Calculated properties

1. Ca<sub>6</sub>Mg<sub>2</sub>CuAg<sub>3</sub> [I4mm, no. 107]: DFT (PBEsol) density of states within about 0.4 eV of the Fermi level 0.725 states/eV per atom, highest zone-centre vibration of the computed cell 204.0 cm⁻¹, energy of mixing from Ca3MgAg2 and Ca3MgCu2 in the P4/mmm structure 4.370 meV/atom